Calculated properties

PBEsol on rescaled r²SCAN geometries run on AlTi2N (No. 194), B_i, under 1 bar each of B2H6 and H2, if no compound forms (remark: not checked against measurements) finished: common logarithm of the equilibrium B-to-host atom ratio in solid solution at 100 °C = -6.6